## hexagonal La₂O₃ (P-3m1, #164), substitutional Bi impurity at the La site, total magnetic moment 1 μB for q = +1 and 0 μB for q = 0
DD-r²SCAN + one-dimensional multiphonon theory with HSE06 coupling results
remark: one charge is never the lowest (negative U); the host also self-traps holes; from an extrapolated curve; such values missed their lab check badly, and real capture can be far faster
hole-capture cross section of the 0 charge state at 300 K, direct multiphonon process: 4e-15 cm²